First-principles data

harmonic transition-state theory on r2SCAN+rVV10//rev-vdW-DF2 predicts that the reaction of adsorbed RuCl₄ with adsorbed Al to form adsorbed RuCl₃ and adsorbed AlCl on the Al-terminated (100) facet of RuAl (remark: the same calculation in rev-vdW-DF2 missed its lab check on barriers; a bond is so stretched that an adsorbate may be little more than its pieces; the saddle is only one stage's, and another may be higher; DFT didn't follow the whole path) has a log10 of the reverse rate constant in s⁻¹ at 300 °C, per site at unit coverages of 7.4.
harmonic transition-state theory on r2SCAN+rVV10//rev-vdW-DF2 gives cyclo[CH(SiI₃)CHCHCHCH]* → cyclo[CH(SiI₂)CHCHCHCH]* + I* on the Si-terminated (101̄2) surface of NbSi₂ (remark: the same calculation in rev-vdW-DF2 missed its lab check on barriers; a bond is so stretched that an adsorbate may be little more than its pieces; the surface itself rearranges; the barrier may be too low, as DFT didn't follow the whole path) a log10 of the reverse rate constant in s⁻¹ at 300 °C, per site at unit coverages of -8.8.